Computed values

According to HSE06 on r²SCAN geometries, Al on Cd's site at the Te core of the Frank partial of interstitial type in CdTe (space group F-43m) (Burgers vector 1/3⟨111⟩, line along ⟨110⟩, fault plane (111), lowest core structure found, one defect per 18.5 Å of line) (remark: the same calculation in r2SCAN missed its lab check in Si; includes the potential of a charged line, which depends on the cell) has an E_b to the dislocation (E_b > 0 attractive), E_F − E_VBM = 0.33 eV of 0.41 eV and an E_b to the dislocation (E_b > 0 attractive), E_F − E_VBM = 1.44 eV of 1.17 eV.

According to PBEsol on r²SCAN geometries, Os diffusing by the vacancy mechanism in ZrSi2 (space group Cmcm) (on Zr's site, paired with a Zr vacancy, axes c < a < b) (remark: not checked against measurements) has a vacancy–solute binding energy, positive for attraction of -0.02 eV.

At the optB88-vdW//rev-vdW-DF2 level, the reaction Ni(CH2CHCH2)(Cp)* → Ni(Cp)* + CH2CHCH2* on Ni-terminated δ-Ni2Si(100) (axes b < a < c) precovered with 22.9 Ni per nm² (cell cross-section 1.05 nm^2) (remark: the same calculation in rev-vdW-DF2 missed its lab check on clean surfaces' barriers; an adsorbate's ring lies on the surface, and has nearly left its metal; an adsorbed state may be short-lived; the barrier may be too high, as the path starts above the reactants' lowest state; the program warned about an electronic state; no saddle was found on the path) shows an E_a along the proposed path (from the adsorbed reactant) of 0.24 eV.

At the HSE06 on r²SCAN geometries level, an O atom (bonded to 2 Ga and 1 Zn; 3.26 Å from the defect) at an O vacancy holding one H (charge -1; as H on metal; the missing O was bonded to 1 Ga and 3 Zn; nearest metals Zn at 1.6 Å, Zn at 1.8 Å, Ga at 1.9 Å, Zn at 2.0 Å and In at 3.4 Å) in amorphous InGaZnO4 (a-InGaZnO4) (remark: such values missed their lab check; a learned potential made the glass; metals trap two of the electrons, and in HSE06 such forms are almost never as stable as charge +1) shows a C_Q(¹⁷O) of 4.54 MHz.

At the TASK on r²SCAN geometries level, Ge-doped InGaZnO4 (R3m, 25% of Zn sites substituted, 3.1×10²¹ cm⁻³) (crystalline, Ga and Zn in distinct layers, ordered neutral dopants, lattice constants fixed at pristine r2SCAN values, dopant site symmetry m, SOC neglected) (remark: not checked against measurements; the host is distorted throughout the cell; the valence band edge is ill-defined) shows a theoretical average position of the impurity-derived gap band with respect to the valence band top of 1.62 eV, a theoretical E_min − E_VBM for the impurity band in the gap of 1.07 eV, a theoretical highest energy of the in-gap dopant band relative to the VB edge of 1.80 eV, an occupancy of the in-gap impurity band of 100 %, a percentage germanium character of the dopant-induced band in the gap of 32 % and a combined contribution of the sites adjacent to the Ge dopant to the in-gap defect band of 51 %.

According to r²SCAN+rVV10, the etch step (*O)3SiF + HF(g) + HF(g) → (*O)2SiF2 + *OH + HF(g) (HF breaking the Si-O back bond, with a second HF as the proton's relay; once the site has reacted with 1 HF) on bare α-quartz SiO2(0001) reconstructed into surface Si–O–Si bridges (supercell cross-section 1.44 nm²) has a zero-point vibrational energy (ZPVE) correction to the barrier height from the adsorbed state of -0.09 eV, a ΔE_ZPE of the transition state vs. separated reactants of 0.07 eV, a zero-point contribution to the pre-reaction co-adsorption energy of the two molecules of 0.16 eV and a change in zero-point energy from isolated reactants to isolated products of 0.08 eV.

At the LAK on r²SCAN geometries level, the 24 In atoms in amorphous oxide of In and Zn in the atomic ratio 1:2 (pristine, quenched model 3) (remark: such values missed their lab check, which had only other elements; a learned potential made the glass) shows an overall mean magnitude of the ¹¹⁵In NMR quadrupolar coupling C_Q of 179 MHz, a mean absolute ¹¹⁵In quadrupolar coupling constant C_Q over the 9 sites coordinated by 5 O atoms of 202 MHz and a mean absolute ¹¹⁵In quadrupolar coupling constant C_Q over the 14 sites coordinated by 6 O atoms of 168 MHz.

According to G0W0@ωB97X-D3(BJ)//ωB97X-D3(BJ), gaseous CHBrI (name: bromoiodomethyl radical) (remark: not checked against measurements) has a BE of occupied level 13 (levels counted from the highest, degeneracies grouped) of 22.8 eV and a BE of occupied level 14 (levels counted from the highest, degeneracies grouped) of 26.1 eV.

According to HSE06 on r²SCAN geometries, an O atom (of a hydroxyl; neighbours Zn at 2.05 Å (which has 4 O), Ga at 2.19 Å (5 O), Zn at 2.19 Å (5 O); H at 0.968 Å; 0.97 Å from the defect) at interstitial H (charge -1; as a hydroxyl; nearest metals Zn at 2.5 Å, Zn at 2.6 Å, Ga at 2.7 Å, Zn at 2.7 Å and Ga at 2.7 Å) in amorphous oxide of Ga and Zn in the atomic ratio 1:2 (remark: such values missed their lab check; a learned potential made the glass; metals trap two of the electrons, and in HSE06 such forms are almost never as stable as charge +1; includes a lasting rearrangement of the glass) has a C_Q(¹⁷O) of -6.76 MHz and a η (EFG) of 0.33.

At the HISS level, the Lu-Lu pair (Lu_Hf–Lu_Hf) in monoclinic HfO2 (μ_tot(q = +1) = 1 μB, μ_tot(q = 0) = 0 μB) shows a ΔQ (+1/0) of 3.73 amu^½ Å and a largest single-atom relaxation between charge states +1 and 0 of 0.19 Å.

According to DD-r²SCAN, the Mn-Li pair (Mn_Ga–Li_Ga) in hexagonal GaN (lowest-energy configuration for each charge state) (remark: not checked against measurements) has a ΔV_rel (q = -2, E_F = E_V) of 3.6 Å³, a relaxation volume in charge state -2 with the Fermi level at the conduction band minimum of -8.4 Å³, a formation energy shift per percent of tensile biaxial (001) strain, q = -2, at E_F = E_V of -49 meV/%, a rate of change of the formation energy with uniaxial-stress tensile strain along [100], q = -2, Fermi energy at the valence band edge, lowest value over orientations of -29 meV/% and a max ∂E_form/∂ε for [100] uniaxial stress, tension positive, maximum taken over orientations, charge state q = -2, ε_F = VBM of -10 meV/%.

At the LC-ωPBE-D3(BJ)/SMD//B3LYP-D4 level, the aqueous cleavage of the Si-O bond of Si(CH=CH2)(CH3)2-OSiH3 (a cluster model of a silylated oxide or low-k film) by OH⁻ (3 further explicit waters, etchant at 1 mol/L, associative path) (remark: this method missed its lab check; the change with temperature is unreliable) shows a log10(k_Eyring/s⁻¹) per bond at 80 °C with 1 mol/L etchant of 0.7.